Computed values

When K2MgGeSe4 (space group No. 121) (ε_biax = +3.6% in the (110) plane, all other strains zero) is calculated with DFT-LDA, the computed smallest direct gap is 1.811 eV.
When In8NP7 (space group No. 115) is calculated with HSE12, the computed smallest direct gap is 0.953 eV.
When ordered MgS0.25Se0.75 (space group No. 221) ([001] axis strained uniaxially by -0.5%) is calculated with DFT-LDA, the computed smallest direct gap is 1.833 eV.
When AuCuGa2Te4 (space group I-42m) is calculated with hybrid DFT (HSE06), the computed smallest direct gap is 0.346 eV and the hole mass (harmonic mean over directions) is 0.108 m_e.